Crystal, Space group, Case, Method, Remark, Result
gas-phase reaction MoCl5 + HOSiH2OSiH2OH → Mo(OSiH2OSiH2OH)Cl4 + HCl, -, path: proton relay through the neighboring OH; second reactant: a molecular model of a pair of neighbouring silanols; surface modeled: silica, transition-state theory with Eckart tunneling on PW6B95-D3(BJ)//ωB97X-D3(BJ), "not checked against measurements; the direct proton transfer may be lower; overstated, as the saddle lies below the reactants", decadic logarithm of the reaction rate constant in cm³ per molecule per second at 100 °C in the high-pressure limit -15.7; decadic logarithm of the reaction rate constant in cm³ per molecule per second at 200 °C in the high-pressure limit -16.0; decadic logarithm of the reaction rate constant in cm³ per molecule per second at 300 °C in the high-pressure limit -16.2; decadic logarithm of the reaction rate constant in cm³ per molecule per second at 400 °C in the high-pressure limit -16.3
the gas-phase dissociation RuCpCl(CO)2 → RuCl(CO)2 + Cp, -, -, B2GP-PLYP-D3(BJ)//ωB97X-D3(BJ), not checked against measurements, ΔE_diss(0 K) 3.76 eV
O vacancy in amorphous In–Ga–O with a cation ratio In:Ga of 1:1, -, "realization no. 4 of the 180-atom cell, electron chemical potential at the CBM, atomic reference ½O2", HSE06 (relaxed in HSE06), a learned potential made the glass; not checked against measurements; corrected for the glass's own relaxation, "defect formation energy at the lowest-energy site, q = +2 2.14 eV"
clean W(110) surface, -, "bis(tert-butylimido)bis(dimethylamido)molybdenum adsorbed on a full inhibitor layer of butanethiol (bound by BuSH → C4H9* + S* + ½ H2; 2.7 per nm²), lateral cell area 1.48 nm², under 10 Pa of gas", transition-state theory on rev-vdW-DF2//r2SCAN+rVV10, "not checked against measurements; the inhibitors move aside, over an unknown barrier; with estimated vibrations", "log10(equilibrium coverage) of the molecularly adsorbed species at 250 °C, as a fraction of sites and with reactions neglected -9.6"
cyclo[CH(Si)CHCHCHCH] adsorbed on δ-phase Ni2Si(100) with Ni termination (axes b < a < c), -, -, optB88-vdW//rev-vdW-DF2, the same calculation in rev-vdW-DF2 missed its lab check, "formation energy referenced to gas-phase SiH4, CH4 and H2 3.77 eV"
amorphous InGaZnO4 generated with a cooling rate of 3 K/ps, -, "O atom (of a hydroxyl; neighbours Ga at 1.93 Å (which has 4 O), In at 2.25 Å (5 O), Zn at 2.27 Å (4 O); H at 1.018 Å; 1.02 Å from the defect) at interstitial H (charge -1; as a hydroxyl; nearest metals Zn at 2.4 Å, Ga at 2.5 Å, In at 2.6 Å, In at 2.7 Å and Zn at 3.0 Å)", HSE06 ΔSCF on r2SCAN geometries, "a learned potential made the glass; it may ionize in a larger cell; metals trap two of the electrons, and in HSE06 such forms are almost never as stable as charge +1; includes a lasting rearrangement of the glass; without the cell's charged background, about 0.2 eV higher per unit of positive charge", "EB(O 1s) − ⟨EB(O 1s, defect-free film)⟩ 1.39 eV"
Mo, Im-3m, -, PBEsol + non-self-consistent spin-orbit coupling on rescaled r2SCAN geometries, not checked against measurements, bulk ballistic conductance per unit area along [011] at 300 K 1.22 ×10¹⁵ S/m²
Si2N2O, Cmc21, "Zn on Si's site, in its lowest form at each charge", HSE06, the supercell may bias an open shell's anisotropy; not checked against measurements, "lowest eigenvalue of the elastic dipole tensor in charge state 0 (positive for lattice expansion) 4.2 eV; intermediate eigenvalue of the elastic dipole tensor in charge state 0 (positive for lattice expansion) 10.2 eV; highest principal component of the elastic dipole tensor, P_max (charge state 0, positive for expansion of the host) 11.0 eV"
glassy MgAl2O4, -, "reaction Mg-O + H2O → Mg-OH + H-O of one molecule with one Mg-O bond, single typical site, bond length 2.2 Å, first shell of target Mg: 5 O, of leaving O: 2 Al and 2 Mg, angles to the bond at O: 90°, 95°, 106°", transition-state theory on r2SCAN+rVV10, not checked against measurements; a learned potential made the glass; other bonds change too; no tunnelling or back reaction, "log10 prefactor (s⁻¹, incl. ZPE term, 25 °C) 13.5; log10 prefactor (s⁻¹, incl. ZPE term, 400 °C) 13.3; log10 prefactor (s⁻¹, incl. ZPE term, 900 °C) 13.2"
wz-AlN with a cation-site B concentration of 8.33%, -, "single-domain (0001) epitaxial film, 0% biaxial strain, alloy modeled by one Al44B4N48 SQS", r2SCAN, the same calculation in r2SCAN+rVV10 missed its lab check, "effective d33 of a film clamped by its substrate, along the film normal 3.38 pm/V"
WO3, P21/c, Ga at the W position (GaW), r2SCAN, this charge state isn't settled, "local magnetic moment on the Ga atom in charge state +2, within its PAW sphere 0.00 μB; local magnetic moment on the Ga atom in charge state 0, within its PAW sphere -0.01 μB"
"In-Ga-Zn oxide (amorphous, 4:2:3 metal atomic ratio)", -, "O atom (neighbours Ga at 1.94 Å (which has 5 O), Zn at 1.96 Å (4 O), In at 2.21 Å (6 O), In at 2.25 Å (5 O); 2.45 Å from the defect) at an O vacancy (charge 0; the missing O was bonded to 3 In and 1 Zn; nearest metals In at 1.9 Å, In at 2.2 Å, Zn at 2.3 Å, In at 2.3 Å and Zn at 3.2 Å)", r2SCAN with half a core hole, such values missed their lab check; a learned potential made the glass; it may ionize in a larger cell, "ΔE_onset (O K-edge XAS, relative to the same atom without the defect) -0.28 eV; O K-edge XANES centroid shift (same atom, with defect minus without) -0.16 eV"
"SiCl4 on clean Si0.5Ge0.5(100), p(2×2) reconstruction with asymmetric (buckled) dimers", -, "coverage 0.82 per nm², reacted: split into SiCl3 (on Ge) and Cl (on Si), 1 Si-Cl bond opened", rev-vdW-DF2//r2SCAN+rVV10, the same calculation in r2SCAN+rVV10 missed its lab check; one random arrangement of the alloy; other products may be lower, E_ads for reactive adsorption from the gas phase (negative if exothermic) -1.97 eV
gaseous HfCp2(NH2)2, -, name: diamidobis(cyclopentadienyl)hafnium, B2GP-PLYP-D3(BJ)//ωB97X-D3(BJ), not checked against measurements; more diffuse functions might bind the anion more; the ion is at best metastable, EA_adiab -0.70 eV; negative-ion vertical detachment energy 0.08 eV
Mg2Rh, I4/mmm, -, r2SCAN + Boltzmann transport with electron-phonon scattering, this method missed its lab check, "phonon-limited electrical resistivity along a at 295 K 6.77 μΩ·cm; c-axis phonon-limited resistivity at 295 K 4.78 μΩ·cm; phonon-limited resistivity 3/Tr(σ) at 295 K 5.94 μΩ·cm; carrier mean free path of the electrons at 295 K, as the ρλ product over the electron-phonon resistivity 22.1 nm"
neutral Ag atom interacting with a neutral Au atom in vacuum, -, "lowest-lying state found, unrestricted orbitals", scalar-relativistic r2SCAN, "spin-contaminated, so the true ground state's may differ", twice the total spin projection (2S_z) at 1 Å 2; twice the total spin projection (2S_z) at 1.2 Å 2